amorphous InGaZnO4 of low density (5.24 g/cm³), O atom (bonded to 1 In, 1 Ga and 1 Zn; 2.40 Å from the defect) at an O vacancy (charge 0; the missing O was bonded to 1 In, 1 Ga and 1 Zn; nearest metals Zn at 1.7 Å, In at 1.7 Å, Ga at 2.8 Å, In at 3.1 Å and Ga at 3.3 Å)
functional: LAK on r2SCAN geometries
remark: such values missed their lab check; a learned potential made the glass
¹⁷O C_Q: 4.30 MHz

amorphous 2:1:1 indium-gallium-zinc oxide, O atom (bonded to 3 In and 1 Ga; 3.33 Å from the defect) at interstitial H (charge -1; as a hydroxyl; nearest metals Ga at 2.5 Å, Ga at 2.6 Å, In at 2.8 Å, Ga at 3.1 Å and Ga at 3.1 Å)
functional: LAK on r2SCAN geometries
remark: such values missed their lab check; a learned potential made the glass; it may ionize in a larger cell; metals trap two of the electrons, and in HSE06 such forms are almost never as stable as charge +1; includes a lasting rearrangement of the glass
¹⁷O C_Q: 1.56 MHz

amorphous In2O3, O atom (of a hydroxyl; neighbours In at 2.13 Å (which has 6 O), In at 2.29 Å (6 O), In at 2.36 Å (6 O); H at 0.997 Å; 1.0 Å from the defect) at interstitial H (charge -1; as a hydroxyl; nearest metals In at 2.6 Å, In at 2.7 Å, In at 2.8 Å, In at 2.9 Å and In at 2.9 Å)
functional: HSE06 on r2SCAN geometries
remark: such values missed their lab check; a learned potential made the glass; it may ionize in a larger cell; metals trap two of the electrons, and in HSE06 such forms are almost never as stable as charge +1; includes a lasting rearrangement of the glass
¹⁷O C_Q: -4.48 MHz
quadrupole asymmetry parameter η: 0.32

amorphous 3:1:2 indium-gallium-zinc oxide, O atom (bonded to 3 In and 1 Ga at 1.85 to 2.36 Å), quenched structure 3, no defects
functional: HSE06 on r2SCAN geometries
remark: such values missed their lab check; a learned potential made the glass
¹⁷O C_Q: -4.17 MHz

amorphous 2:1:2 indium-gallium-zinc oxide, O atom (bonded to 2 In and 1 Zn at 1.95 to 2.20 Å), quenched structure 3, no defects
functional: HSE06 on r2SCAN geometries
remark: such values missed their lab check; a learned potential made the glass
¹⁷O C_Q: 5.23 MHz

amorphous 2:2:1 indium-gallium-zinc oxide, O atom (bonded to 1 In, 1 Ga and 1 Zn at 1.89 to 2.12 Å) (the lower in coupling of 2 such), quenched structure 6, no defects
functional: LAK on r2SCAN geometries
remark: such values missed their lab check; a learned potential made the glass
¹⁷O C_Q: 5.19 MHz

amorphous In-Zn-O with In:Zn = 1:5, O atom (bonded to 2 In and 2 Zn; 3.46 Å from the defect) at an O vacancy (charge 0; the missing O was bonded to 4 Zn; nearest metals Zn at 1.7 Å, Zn at 1.9 Å, Zn at 2.1 Å, Zn at 2.8 Å and Zn at 2.9 Å)
functional: r2SCAN
remark: such values missed their lab check; a learned potential made the glass; it may ionize in a larger cell
¹⁷O C_Q: 1.89 MHz
quadrupole asymmetry parameter η: 0.52

amorphous 4:2:3 indium-gallium-zinc oxide, O atom (bonded to 1 In, 2 Ga and 1 Zn; 2.84 Å from the defect) at an O vacancy holding two H (charge +2; as one H on metal and a hydroxyl; the missing O was bonded to 2 In and 2 Ga; nearest metals Ga at 1.8 Å, Ga at 2.2 Å, In at 2.4 Å, In at 2.5 Å and Zn at 3.5 Å)
functional: r2SCAN
remark: such values missed their lab check; a learned potential made the glass
¹⁷O C_Q: -3.01 MHz
quadrupole asymmetry parameter η: 0.66